DFT (r2SCAN) gives cubic BaAgAsS3 (space group P2_13, no. 198) a density of 3.66 g/cm³, an energy above competing phases of 21 meV/atom and a cohesive energy of 3.75 eV/atom.

r2SCAN+rVV10 predicts that cubic CsAg4I5 (space group P2_13, no. 198) has a shear modulus of 5 GPa and a Young's modulus of 14 GPa.

hybrid DFT (HSE06) gives Rb3SbTe4 (space group I-43m) a theoretical band gap of 1.26 eV.

DFT (r2SCAN) predicts that trigonal Pt4Cu (space group P-3m1, no. 164) has a magnetic moment of 0.00 μB/atom.

DFT (r2SCAN) predicts that tetragonal Ta2Co5Ir (space group P4/mmm, no. 123) has a shear modulus of 115 GPa and a Young's modulus of 301 GPa.

DFT (r2SCAN) gives rhombohedral Lu8Zr7N6 (space group R-3m, no. 166) a magnetic moment of 0.00 μB/atom.

DFT (r2SCAN) predicts that KMo2O4 (space group P-1) has a magnetic moment of 0.00 μB/atom.

r2SCAN+rVV10 gives the (110) surface of K3LuF6 (space group Ia-3) a surface energy of 0.48 J/m2.